Computed values

Within r2SCAN, an O atom (bonded to 1 In, 2 Ga and 1 Zn; 3.91 Å from the defect) at an O vacancy (charge 0; the missing O was bonded to 2 In and 2 Zn; nearest metals In at 2.1 Å, In at 2.1 Å, Zn at 2.5 Å, Zn at 2.6 Å and Ga at 3.7 Å) in low-density non-crystalline InGaZnO<sub>4</sub> (mass density 5.24 g/cm³) (remark: not checked against measurements; a learned potential made the glass; includes a lasting rearrangement of the glass; with the core hole its sign may differ) is found to have an initial-state ΔBE(O 1s) vs. the O mean in the defect-free film of 0.29 eV and an initial-state O 1s core-level binding energy shift relative to the same atom in the defect-free structure of -0.47 eV.